Compound, Symmetry, Case, Theory, Result
Al (aluminum), Fm-3m, "decohesion between adjacent (100) planes, bulk interplanar distance at the cut d = 1.99 Å", r²SCAN, cleavage stress σ at an opening of 0.15 Å (unrelaxed) 7.94 GPa; cleavage stress σ at an opening of 0.3 Å (unrelaxed) 12.9 GPa; cleavage stress σ at an opening of 0.45 Å (unrelaxed) 15.4 GPa; cleavage stress σ at an opening of 0.6 Å (unrelaxed) 16.0 GPa; cleavage stress σ at an opening of 0.8 Å (unrelaxed) 14.3 GPa; cleavage stress σ at an opening of 1.05 Å (unrelaxed) 11.1 GPa
Co (cobalt), P63/mmc, "cleavage fracture on a (0001) plane decorated with Sb_Co substitutional defects, Sb coverage 4.78 atoms nm⁻² or 1 per 4 primitive 1×1 cells, no net cell charge, cleavage through a 1.98 Å interlayer gap", GGA-PBEsol, cleavage stress σ at an opening of 2.2 Å (unrelaxed) 4.08 GPa
Si (silicon), Fd-3m, "cleavage fracture on a (111) plane decorated with P_Si substitutional defects, P coverage 1.95 atoms nm⁻² or 1 per 4 primitive 1×1 cells, no net cell charge, cleavage through a 2.36 Å interlayer gap", r²SCAN, cleavage stress σ at an opening of 0.25 Å (unrelaxed) 16.3 GPa; cleavage stress σ at an opening of 0.45 Å (unrelaxed) 19.3 GPa; cleavage stress σ at an opening of 0.65 Å (unrelaxed) 18.4 GPa; cleavage stress σ at an opening of 0.9 Å (unrelaxed) 16.3 GPa; cleavage stress σ at an opening of 1.4 Å (unrelaxed) 11.6 GPa; cleavage stress σ at an opening of 2.2 Å (unrelaxed) 2.28 GPa
Ru (ruthenium), P63/mmc, "(0001) cleavage with B occupying interstitial sites on the fracture plane, B coverage 3.95 atoms nm⁻² or 1 per 4 primitive 1×1 cells, no net cell charge, cleavage through a 2.13 Å interlayer gap", r²SCAN, cleavage stress σ at an opening of 2.2 Å (unrelaxed) 6.47 GPa
Cu, Fm-3m, "cleavage through a sheet of Ti on Cu sites in the (111) plane, 4.52 Ti per nm² or 1 per 4 primitive cells of the plane, neutral cell, cut between atomic planes 2.06 Å apart", r²SCAN, cleavage stress σ at an opening of 2.2 Å (unrelaxed) 3.80 GPa